Computed values

Sc3IrZn2 (space group Cmmm, No. 65) / r²SCAN / net magnetic moment 0.00 μB/atom
HfTeS (space group P3m1, No. 156) / optB86b-vdW / net magnetic moment 0.00 μB/atom
LaTaON2 (space group Fmmm, No. 69) / r²SCAN / net magnetic moment 0.00 μB/atom
HgTi2O5 (space group Cmcm, No. 63) / HSE / net magnetic moment 0.00 μB/atom
Sc2AgAl (space group Fm-3m) / r²SCAN / net magnetic moment 0.00 μB/atom
BaSnI4 (space group P2/c, No. 13) / HSE / net magnetic moment 0.00 μB/atom
Th6PtC4 (space group Cmcm, No. 63) / r2SCAN+rVV10 / net magnetic moment 0.00 μB/atom
Sr2Si (space group Pnma, No. 62) / HSE06+D3 / net magnetic moment 0.00 μB/atom
Ba5YO6 (space group C2/m, No. 12) / r²SCAN / net magnetic moment 0.00 μB/atom
cubic Dy2O3 / r2SCAN+rVV10 (remark: 4f moments left out) / net magnetic moment 0.00 μB/atom
HoFe2Al (space group R-3m, No. 166) / r²SCAN (remark: 4f moments left out) / net magnetic moment 0.00 μB/atom
DyPtSi (space group Pnma, No. 62) / r²SCAN (remark: 4f moments left out) / net magnetic moment 0.00 μB/atom